First-principles data

* InGaZnO₄ (amorphous, low density, 5.24 g/cm³), O atom (bonded to 3 Zn; 2.98 Å from the defect) at an O vacancy holding one H (charge -1; as H on metal; the missing O was bonded to 1 In, 1 Ga and 1 Zn; nearest metals Ga at 1.5 Å, Zn at 1.7 Å, In at 2.3 Å, Zn at 3.0 Å and Zn at 3.3 Å): HSE06 on r²SCAN geometries (remark: such values missed their lab check; a learned potential made the glass; it may ionize in a larger cell; metals trap two of the electrons, and in HSE06 such forms are almost never as stable as charge +1; the sign means little, as η is near 1) C_Q (e²qQ/h) of ¹⁷O -3.27 MHz
* reaction Ni(CH2CHCH2)(Cp)* → Ni(CH2CCH2)(Cp)* + H* on Ni-terminated δ-Ni2Si(100) (axes b < a < c) precovered with 7.6 H per nm², lateral cell area: 1.05 nm²: harmonic transition-state theory on r²SCAN+rVV10//rev-vdW-DF2 (remark: the same calculation in rev-vdW-DF2 missed its lab check on clean surfaces' barriers; the surface itself rearranges; the layer rearranges into a higher form than its reference, and a lower one may exist; only an estimate, as no saddle converged; may be too fast, as any rise to the separated fragments isn't counted) log10 of the reactive sticking coefficient at 300 °C, neglecting site blocking by the layer 0.0
* hydroxylated m-HfO₂(001) (7.6 μ-OH per nm²), band of the O-H stretch of hydrogen-bonded OH bonded to two Hf (the higher in wavenumber of 2 such; one mode per cell) at the reacting site after the step O-H* + (O)2HfCl2* → (O)3HfCl* + HCl (earlier: HfCl4 binds at O-H and loses Cl as HCl, then the grafted group loses Cl as HCl to another O-H; one surface proton had also moved), A_cell = 1.1 nm²: r²SCAN+rVV10 (remark: such values missed their lab check in r2SCAN+rVV10; the product may have lower forms) ν̃_harm 3487 1/cm, harmonic wavenumber after deuteration (H → D) 2538 1/cm
* vapor-phase NH₃ addition to CrO₂Cl₂ producing Cr(NH₂O)(OH)Cl₂: ωB97X-D3(BJ) S(TS) − S(reactants) at 298 K and 1 bar, triplet path, step 2 of 2, reactants at infinite separation -138.4 J/(mol K), zero-point contribution to the transition-state enthalpy relative to the separated reactants, triplet path, step 2 of 2 2.6 kJ mol⁻¹
* bare Pd(111) surface, ordered monolayer of the thiol C8H18S (R-SH → RS* + ½ H2, R = octyl), 3.81 molecules/nm², 1 per cell: r²SCAN+rVV10 on rev-vdW-DF2 geometries (remark: this kind of calculation missed its lab check; r2SCAN+rVV10's magnetism here may be an artefact; such changes were mostly too negative) Φ_coated − Φ_uncoated -1.52 eV
* amorphous 2:1:2 indium-gallium-zinc oxide, O atom (bonded to 1 In, 1 Ga and 1 Zn; to 2 In, 1 Ga and 1 Zn without the defect; 2.38 Å from the defect) at an O vacancy holding one H (charge +1; as H on metal; the missing O was bonded to 2 In and 1 Zn; nearest metals In at 2.1 Å, Zn at 2.5 Å, Zn at 2.6 Å, In at 2.7 Å and Zn at 3.2 Å): r2SCAN meta-GGA (remark: such values missed their lab check; a learned potential made the glass) C_Q (e²qQ/h) of ¹⁷O 4.37 MHz, asymmetry ηQ of the quadrupole coupling tensor 0.60
* near-interface N_O in an a-HfO₂/a-In₃GaZn₂O₈ stack, d = 2.6 Å from interface 1 into a-In₃GaZn₂O₈, first shell 3 In / 1 Zn: HISS (remark: one site in one model; includes a wider rearrangement of the stack; not converged with the cell's size; its depth differs with its charge; the same calculation in HSE06 missed its lab check) effective correlation energy U for defect charge q = +4 0.46 eV, effective correlation energy U for defect charge q = +3 -0.01 eV, effective correlation energy U for defect charge q = +2 -0.65 eV
* solid Cd(C8H18O4)(hfac)2 (C8H18O4 has SMILES COCCOCCOCCOC), molecular crystal, C₂ᵥ⁹ (Pna2₁), Z = 4: r²SCAN-D4//rev-vdW-DF2 (remark: the same calculation in rev-vdW-DF2 missed its lab check on differences between like compounds) static sublimation energy without vibrational contributions 129.2 kJ mol⁻¹, enthalpy change on sublimation at 298 K 123.5 kJ mol⁻¹, D4 dispersion correction to the static sublimation energy 74.9 kJ mol⁻¹
* amorphous 1:3:6 indium-gallium-zinc oxide, O atom (bonded to 2 Ga and 2 Zn; 2.73 Å from the defect) at an O vacancy (charge +2; the missing O was bonded to 1 Ga and 3 Zn; nearest metals Zn at 2.3 Å, Zn at 2.5 Å, Zn at 2.6 Å, Ga at 2.8 Å and Zn at 3.2 Å): r2SCAN meta-GGA (remark: such values missed their lab check; a learned potential made the glass; includes a lasting rearrangement of the glass) C_Q (e²qQ/h) of ¹⁷O 3.87 MHz, asymmetry ηQ of the quadrupole coupling tensor 0.34
* hydroxylated wurtzite ZnO(0001), with 5.6 bridging OH per nm², surface Zn atom (bonded to 4 O; 1.3 Å below the adsorbate-free surface's top heavy atom; Zn-O 1.95 to 2.03 Å) beside the adsorbed product of the step OH* + AcOH → OAc* + H2O, coverage 0.92 per nm²: r²SCAN ΔSCF on r²SCAN+rVV10 geometries (remark: the slab has an unscreened polarization field; the slab's own field lowers the top's lines by roughly 0.2 eV against the substrate's; the product may have lower forms) Zn 2p3/2 binding energy shift relative to the substrate peak 0.27 eV, Zn 2p3/2 initial-state shift vs. the substrate line 0.08 eV
* ditungsten carbide (W₂C) (space group P3̄1m, No. 162), Bi diffusion via vacancies, substituting for W, as a complex with a vacant W site: PBEsol on r²SCAN geometries (remark: not checked against measurements; the host rearranges differently round the pair and the lone vacancy) solute–vacancy binding energy (positive = attractive) 2.36 eV
* low-cristobalite SiO₂(101) (single-silanol coverage: 4.9 nm⁻²), band of the skeletal bend at O bonded to C and Hf (mixed with the skeletal bend at Hf bonded to two Cl and four O; one mode per cell) at the reacting site after the step O-HfCl3* + HCOOH → O-HfCl2(O2CH)* + HCl (earlier: HfCl4 binds at O-H and loses Cl as HCl), A_cell = 1.6 nm²: DFT (PBEsol) (remark: such values missed their lab check in r2SCAN+rVV10; another conformer than in r2SCAN+rVV10; the product may have lower forms) ν̃_harm 813 1/cm
* yttrium aluminum nitride YAl₃N₄ (space group Cm, No. 8), K substitutional on Y (K_Y), alloy with an ordered atomic arrangement: r2SCAN meta-GGA (remark: this charge state isn't settled) shortest K–N bond length, q = +4 2.56 Å, displacement of K from the lattice site in charge state +4 1.79 Å, shortest K–N bond length, q = +3 2.47 Å, displacement of K from the lattice site in charge state +3 0.44 Å, shortest K–N bond length, q = +1 2.30 Å, displacement of K from the lattice site in charge state +1 0.31 Å
* aluminium fluoride (AlF₃), lattice Al atom given an initial recoil energy, α-AlF₃ (176 atoms, 0 K), recoil from a site with 6 F neighbours, about 3° from [101̄0], 40° from the closest bond, line passing 1.1 Å from the F atom 1.4 Å along the path, one MD trajectory after a 81 eV kick: r²SCAN molecular dynamics PE at 408.01 fs, referenced to the perfect lattice 24.09 eV, PE at 610.06 fs, referenced to the perfect lattice 16.88 eV
* amorphous Ga-Zn oxide (Ga:Zn = 5:1), O atom (bonded to 3 Ga at 1.85 to 1.89 Å) (the highest in coupling of 3 such), defect-free, quenched sample 6: r²SCAN with semicore states (remark: such values missed their lab check; a learned potential made the glass) C_Q (e²qQ/h) of ¹⁷O 6.44 MHz
* fourth transition state in the aqueous cleavage of the Si-O bond of SiF-O at a corner of the prism Si6O9, on the edge between its two triangles, whose other corners bear H (a cluster model of SiO2) by HF2⁻, 3 further explicit waters, etchant at 1 mol/L, associative path; at this point: Si-O breaks: B3LYP-D4/C-PCM internuclear distance of the scissile Si–O bond to the leaving group 3.028 Å, imag. freq. (abs. value) 44 1/cm
* zero-bias MIM junction of FE ZrO₂(001) (Pca2_1) with Mo(110) on both sides, 8 cation planes thick, bcc Mo strained to fit the film, abrupt single-domain model, polarization counted from cubic fluorite, polarized from bottom to top, with one O moved from the film's outermost layer into the electrode at the bottom interface, one per 80 Å², neutral cell: RPBE on r²SCAN+rVV10 geometries (remark: the same calculation in r2SCAN+rVV10 missed its lab check) energy change on moving that oxygen atom into the electrode 2.92 eV
* rearranged, otherwise clean β-Si₃N₄(0001) slab with HF adsorbed at an areal density of 9.3 nm⁻², removal of one surface atom as SiF4(g), A = 1.50 nm² per surface cell: HSE06//r²SCAN+rVV10 (remark: not checked against measurements; a rebuilt layer, which a real surface needn't reach; an upper bound) minimum removal energy over the sites sampled, any ligands coming from the surface 1.80 eV
* scission of surface-bound Rh(CH₂CHCH₂)₃ into surface-bound Rh(CH₂CHCH₂)₂ and CH₂CHCH₂ on Rh(100): harmonic transition-state theory on RPBE//rev-vdW-DF2 (remark: the path may not begin at the reactant's pose; it probably has a faster way to split; the saddle is mainly another motion than the bond's breaking) log10 kb (s⁻¹ per site, unit coverages) at 300 °C 4.4, log10 of the reaction probability per gas-surface collision at 300 °C 0.0
* Al–N oxidation by H₂O₂(aq) in AlN modeled as the AlCl₂(H₂O)-NH₂ cluster, microsolvated by 3 additional H2O, c(etchant) = 1 mol/L, oxidation in multiple steps: PBE0-D3(BJ)/SMD//B3LYP-D4 (remark: this method missed its lab check; includes the metal's uptake of water; the metal may hold too few waters) Gibbs free energy of the reactant complex relative to the separated reactants at 25 °C 3.1 kJ mol⁻¹, free energy of TS1 (Al–O formation with H transfer) relative to the isolated reactants at 25 °C 52.2 kJ mol⁻¹, ΔG(INT) relative to isolated reactants (bond unbroken, new metal-bound group other than H₂O, T = 25 °C) 7.6 kJ mol⁻¹, free energy of the second TS referenced to infinitely separated reactants (N–O forms, Al–N breaks, O–O breaks, 2 H transfers) at 25 °C 148.2 kJ mol⁻¹, G_rel of the product complex (25 °C, reference: infinitely separated reactants) -106.9 kJ mol⁻¹
* amorphous 5:1:3 indium-gallium-zinc oxide, Zn atom (bonded to 4 O; 3.76 Å from the defect) at an O vacancy holding one H (charge +1; as H on metal; the missing O was bonded to 4 In; nearest metals In at 2.0 Å, In at 2.0 Å, In at 2.3 Å, In at 3.6 Å and In at 3.6 Å): LAK on r²SCAN geometries (remark: such values missed their lab check; a learned potential made the glass; the sign means little, as η is near 1) nuclear quadrupole coupling constant C_Q of ⁶⁷Zn 19.5 MHz
* HfO₂:Y (Pca2₁, 6.25% cation-site substitution, 1.56% of O sites vacant for charge balance), ε = +2% (biaxial), (001) film, Hf₃₀Y₂O₆₃ SQS supercell, uniform P reversal, oxygen moving across the cation planes via a Pbcm structure: HSE06 on r²SCAN+rVV10 geometries theoretical band-gap energy (at the transition state) 4.68 eV
* Si–Ge bond scission in aqueous Si(OH)₃-GeH₃, a molecular model of SiGe, by H2O with the aid of H₃PO₄, 3 additional explicit H₂O, etchant at 1 mol L⁻¹, associative reaction path: r²SCAN-D4/SMD//B3LYP-D4 (remark: this method missed its lab check; the change with temperature is unreliable; ωB97M-V's barriers for Ge and SiGe are far above those from measured etch rates) per-bond log10 TST rate (rate in s⁻¹) for 1 M etchant at T = 80 °C -0.8, per-bond log10 TST rate (rate in s⁻¹) for 1 M etchant at T = 160 °C -0.3
* a-In-Ga-O (cation ratio In:Ga = 2:1), O atom (bonded to 3 In and 1 Ga; to 3 In without the defect; 3.63 Å from the defect) at two interstitial H from a split H2 (charge 0; as one H on metal and a hydroxyl; the metals nearest to either H are In at 1.8 Å, Ga at 2.6 Å, In at 2.7 Å, In at 2.7 Å and In at 2.8 Å): HSE06 on r²SCAN geometries (remark: such values missed their lab check; a learned potential made the glass) C_Q (e²qQ/h) of ¹⁷O 3.27 MHz